magnesium aluminate (MgAl₂O₄) (#121) / r²SCAN / shear modulus: 47 GPa / Young's modulus: 124 GPa; vs expt.: MgAl2O4 (spinel, Fd-3m): shear modulus 108.5 GPa (298 K), Young's modulus 275 GPa (ceramic, 298 K, grain size 50-200 um)
MnCoB₃ (#63) / r²SCAN / shear modulus: 165 GPa / Young's modulus: 404 GPa